B1 zinc(II) oxide by r2SCAN (remark: doubtful: it includes the strain energy of another functional's geometry) -> total energy with respect to the P42/mnm structure 81.70 meV per atom
hcp Ta (P63/mmc) by r2SCAN (remark: doubtful: it includes the strain energy of another functional's geometry) -> total energy with respect to the P42/mnm structure 311.9 meV per atom